## Ba3Ag2Sn2, thin film exposing the (001) face, ~8 Å thick, indexed on the ordered crystal's axes, outermost Sn replaced by In
HSE results
work function Φ: 2.59 eV

## LaRhGe (I41md), (110) surface, 7.6 Å film
HSE results
work function Φ: 3.45 eV